Computed values

DFT (r2SCAN) gives the Si_Ga defect (next to 4 As) in Al4Ga2As5Sb (R3, no. 146) (1 in every 8 substituted) a lattice parameter a of 7.034 Å, a lattice parameter c of 20.06 Å, an average nearest-neighbor distance at the 4-coordinate dopant site of 2.449 Å and a per-atom volume change ΔV/V0 of 0.138 %.

DFT (r2SCAN) predicts that SnAg2SbTe4 (P2/m, no. 10) has a lattice parameter a of 7.410 Å, a cell length b of 4.307 Å and a lattice parameter c of 7.472 Å.

DFT (r2SCAN) predicts that the As_Sn defect in A15 SnMo3 (doped with 25% arsenic) has a lattice parameter a of 5.055 Å, an average nearest-neighbor distance at the 12-coordinate dopant site of 2.769 Å and a per-atom volume change ΔV/V0 of -2.206 %.

DFT (r2SCAN) predicts that Hg substituting for Cu in ScCuSnS3 (P21/m) (1 in 6) has a lattice parameter a of 3.863 Å, a cell length b of 9.895 Å, a lattice parameter c of 6.707 Å, an average nearest-neighbor distance at the 4-coordinate dopant site of 2.698 Å and a per-atom volume change ΔV/V0 of 2.390 %.

r2SCAN+D3(BJ) gives Bi substituting for S in cinnabar (HgS) (P3221) (1 in 12) a lattice parameter a of 4.222 Å, a lattice parameter c of 9.633 Å, an average nearest-neighbor distance at the 2-coordinate dopant site of 2.731 Å and a per-atom volume change ΔV/V0 of 4.042 %.

r2SCAN+D3(BJ) predicts that the Bi_Se defect (site 2 of 3) in ordered HfSe1.5Te0.5 (Pm, no. 6) (1 in every 12 substituted) has a lattice parameter a of 6.520 Å, a cell length b of 3.813 Å, a lattice parameter c of 6.537 Å, an average nearest-neighbor distance at the 3-coordinate dopant site of 3.016 Å and a per-atom volume change ΔV/V0 of 0.814 %.

r2SCAN+D3(BJ) gives the Ag_Pd defect in SnPdS4 (P2/m, no. 10) (doped with 12.5% silver) a lattice parameter a of 5.415 Å, a cell length b of 3.618 Å, a lattice parameter c of 6.226 Å, an average nearest-neighbor distance at the 6-coordinate dopant site of 2.544 Å and a per-atom volume change ΔV/V0 of -0.861 %.

DFT-PBEsol gives a (11-20)-oriented slab of HgAsP (thickness t ≈ 9 Å (ordered-cell indices)) a lattice parameter a of 5.876 Å, a cell length b of 7.367 Å, a mean NN distance of 2.474 Å and a geometric thickness (center to center of the outermost atoms) of 7.383 Å.